Simulation summary

We ran r²SCAN on CsH2ClF8 (space group P-1) and found that its mean Bader effective charge QB of Cs is 0.96 e, its mean Bader effective charge QB of H is 0.75 e, its mean Bader effective charge QB of Cl is 1.88 e and its mean Bader effective charge QB of F is -0.54 e. When CaPd5Sb2 (space group Immm) is calculated with r²SCAN, the lightness (L*) is 79, the a* is -1, the CIE b* is 10 and the chroma C* is 10. When Fe5Ni2Ir (space group I4/mmm) is calculated with r²SCAN, the interband imaginary permittivity ε″ at 0.5 eV is 64, the interband imaginary permittivity ε″ at 0.75 eV is 55, the interband imaginary permittivity ε″ at 1 eV is 40, the interband imaginary permittivity ε″ at 1.25 eV is 27, the interband imaginary permittivity ε″ at 1.5 eV is 22 and the interband imaginary permittivity ε″ at 2 eV is 21. We ran r²SCAN on SrNi2P2 (space group I4/mmm) and found that its modulus of elasticity in shear is 43.2 GPa, its modulus of elasticity in tension is 110 GPa, its lateral contraction ratio ν is 0.27, its density is 5.28 g/cm3, its inverse volume compressibility is 77.9 GPa and its universal anisotropy index A^U is 1.0. When Ba3Pd4Zn7 (space group C2/m) is calculated with r²SCAN, the interband imaginary permittivity ε″ at 3 eV is 7.3 and the interband imaginary permittivity ε″ at 5 eV is 3.9. When RbSb3Se5 (space group P21/c) is calculated with HSE06, the calculated VBM–CBM gap is 1.8 eV. We ran r²SCAN on Ti5Co (space group P63/mmc) and found that its lightness (L*) is 79, its a* is 1, its CIE b* is 0.00 and its chroma C* is 1. We ran r²SCAN on YRh3Ge2 (space group Imma) and found that its unscreened Drude plasma frequency ħω_p is 2.41 eV, its minimum Drude plasma frequency over polarization directions is 1.50 eV, its energy of the lowest-lying plasmon is 18.20 eV, its negative of the ratio of the real to the imaginary part of the permittivity at 633 nm is 0.18, its absorptance averaged over the solar spectrum in the opaque limit is 44 % and its luminous transmittance of a 10 nm thick film is 29 %. We ran r²SCAN on Mg8Ga3Ge2 (space group Cmmm) and found that its stiffness coefficient c44 is 38.6 GPa, its stiffness coefficient c55 is 24.4 GPa and its stiffness coefficient c66 is 37.8 GPa. We ran r²SCAN on Ti3Pt4As4 (space group I-42m) and found that its Pugh ratio (K/G) is 3.19, its P-wave velocity VP is 4.52 km/s, its shear wave velocity is 2.12 km/s, its mean acoustic wave velocity is 2.39 km/s, its Debye temperature is 267 K and its minimal lattice thermal conductivity (k_min) is 0.69 W/m-K. When Ta4Pt3S16 (space group C2/m) is calculated with r2SCAN+rVV10, the Fermi-level DOS projected onto Pt 5d orbitals (per eV per Pt atom) is 0.030, the Fermi-level DOS projected onto Ta 5d orbitals (per eV per Ta atom) is 0.19 and the Fermi-level DOS projected onto S 3p orbitals (per eV per S atom) is 0.074. When NiHfBr6 (space group P-31c) is calculated with HSE06, the calculated smallest direct band-gap energy Eg,dir is 3.72 eV and the calculated Eg^SOC is 3.58 eV. When LiPaAsO (space group P4/nmm) is calculated with r²SCAN, the worst-axis resistivity scaling figure of merit ρ0 × λ is 78.6 ×10⁻¹⁶ Ω m² and the transport spin polarisation is 86 %. We ran r2SCAN+U on KLiUBr6 (space group P-31c) and found that its energy above hull (E_hull) is 10 meV atom⁻¹ and its density is 3.97 g/cm3. We ran r²SCAN on ScWC2 (space group P63/mmc) and found that its principal component of the electric field gradient at the carbon site is 0.33 ×10²¹ V/m² and its C-site field-gradient asymmetry parameter is 0.00. We ran r²SCAN on Cr3Fe4 (space group I4/mmm) and found that its volume is 12 Å3/atom. We ran r²SCAN on Nb2VPd9 (space group P4/mmm) and found that its Nb–Pd nearest-neighbor distance is 2.71 Å, its Pd–Pd nearest-neighbor distance is 2.76 Å and its V–Pd nearest-neighbor distance is 2.78 Å. We ran r²SCAN on Ca2YMg2 (space group Cmmm) and found that its lightness (L*) is 80, its a* is 2, its CIE b* is 10 and its chroma C* is 10. When Ba6PdAu (space group R-3) is calculated with r²SCAN, the volume is 53 Å3/atom. When Mn3I7Br (space group P3m1) is calculated with r2SCAN+U+rVV10, the worst-axis resistivity scaling figure of merit ρ0 × λ is 62.1 ×10⁻¹⁶ Ω m² and the transport spin polarisation is 100 %. We ran HSE06 on Am2OCl8 (space group Immm) and found that its calculated smallest direct band-gap energy Eg,dir is 0.97 eV. When C15H12O2 (space group P21) is calculated with r2SCAN+rVV10, the bulk modulus is 12 GPa. When PdF3 (space group P321) is calculated with r²SCAN, the worst-axis resistivity scaling figure of merit ρ0 × λ is 57.9 ×10⁻¹⁶ Ω m² and the transport spin polarisation is -100 %. We ran HSE06 on Ba3CoMn2O9 (space group C2/m) and found that its calculated smallest direct band-gap energy Eg,dir is 2.87 eV.